Computed values

Within RPBE//rev-vdW-DF2, CHC* → C2* + H* on the Si-terminated NbSi2(10-12) surface is found to have an activation energy (E_a) relative to the adsorbed reactant state of 1.72 eV.
CH2CH* → CH2C* + H* on the Al-terminated RuAl(100) surface was studied in RPBE//rev-vdW-DF2, where its activation energy (E_a) relative to the adsorbed reactant state equals 1.26 eV.
Within r2SCAN+rVV10//rev-vdW-DF2, CH3NCCH2* → CH2CNCH2* + H* on the Si-terminated CoSi2(111) surface (remark: the same calculation in rev-vdW-DF2 missed its lab check) is found to have an activation energy (E_a) relative to the adsorbed reactant state of 1.58 eV and a transition-state energy referenced to the vapour-phase reactant of -1.17 eV.
the formation of CH3CH2O* and H* from CH3CH2OH* on the Ru(0001) slab with EtCp preadsorbed at a surface density of 1.9 nm⁻² (1.59 nm² cell) was studied in optB88-vdW//rev-vdW-DF2 (remark: the same calculation in rev-vdW-DF2 missed its lab check on clean surfaces' barriers), where its activation energy (E_a) relative to the adsorbed reactant state equals 0.62 eV and its reverse barrier referenced to the products adsorbed separately equals 1.36 eV.
the dissociation step *CHCHCCH → *CHCHC + *CH on the (111) facet of Rh was studied in rev-vdW-DF2 (remark: this method missed its lab check), where its activation energy (E_a) relative to the adsorbed reactant state equals 1.22 eV.
Within r2SCAN+rVV10//rev-vdW-DF2, the surface reaction CH3CC_ads → CH3C_ads + C_ads over Ir(111) (remark: the same calculation in rev-vdW-DF2 missed its lab check; the saddle has no imaginary mode on a rigid slab; the barrier may be too low, as DFT didn't follow the whole path) is found to have an activation energy (E_a) relative to the adsorbed reactant state of 0.73 eV.
CH3N(C)CH3* → N(CH3)2* + C* on Al/Rh-terminated RhAl(110) was studied in r2SCAN+rVV10//rev-vdW-DF2 (remark: the same calculation in rev-vdW-DF2 missed its lab check), where its activation energy (E_a) relative to the adsorbed reactant state equals 1.97 eV.
the reaction Ti(N(CH3)2)4* → Ti(N(CH3)2)3* + N(CH3)2* on Al-terminated Al3Ti(110) was studied in RPBE//rev-vdW-DF2 (remark: the barrier may be too low, as DFT didn't follow the whole path; the reactant is unbound in this method, so this means little), where its activation energy (E_a) relative to the adsorbed reactant state equals 0.32 eV.
Within rev-vdW-DF2, the dissociation step *CCHC(O)CHCC → *CCCHCO + *CHC on the (110) facet of Mo (remark: this method missed its lab check) is found to have an activation energy (E_a) relative to the adsorbed reactant state of 1.08 eV.
MoO(OH)Br2* → MoO2Br2* + H* on the Si-terminated Mo3Si(110) surface was studied in optB88-vdW//rev-vdW-DF2 (remark: the same calculation in rev-vdW-DF2 missed its lab check), where its activation energy (E_a) relative to the adsorbed reactant state equals 1.25 eV.
Within rev-vdW-DF2, acac ligand loss from Zn(acac)* to give Zn* + acac* on Co(0001) (acac: acetylacetonate) (remark: this method missed its lab check; the saddle is mainly another motion than the bond's breaking) is found to have an activation energy (E_a) relative to the adsorbed reactant state of 0.35 eV.
Within optB88-vdW//rev-vdW-DF2, the reaction Si(CH3)3(OC(CF3)(CHC(CF3)(O)))* → hfac* + Si(CH3)3* on Cu(111) (hfac: hexafluoroacetylacetonate) (remark: the same calculation in rev-vdW-DF2 missed its lab check) is found to have an activation energy (E_a) relative to the adsorbed reactant state of 1.48 eV and a transition-state energy referenced to the vapour-phase reactant of 0.47 eV.
the dissociation of adsorbed CH2CHCH into adsorbed CHCHCH and H on the Al/Ir-terminated IrAl(110) surface was studied in RPBE//rev-vdW-DF2, where its activation energy (E_a) relative to the adsorbed reactant state equals 0.38 eV.
the reaction Ti(CH3NCH2)(N(CH3)2)Cl2* → Ti(N(CH3)2)Cl2* + CH3NCH2* on Si/Ti-terminated C54-TiSi2(131) (axes a < b < c) was studied in RPBE//rev-vdW-DF2, where its activation energy (E_a) relative to the adsorbed reactant state equals 0.22 eV.
Within RPBE//rev-vdW-DF2, CH3O* dissociation to HCHO* and H* on NiSi(010) with mixed Ni/Si termination (indexed with b < a < c) is found to have an activation energy (E_a) relative to the adsorbed reactant state of 1.38 eV.
Within RPBE//rev-vdW-DF2, SiI3N(CH3)2* → SiI2N(CH3)2* + I* on the Si-terminated TaSi2(10-12) surface (remark: the reactant is unbound in this method, so this means little) is found to have an activation energy (E_a) relative to the adsorbed reactant state of 0.32 eV.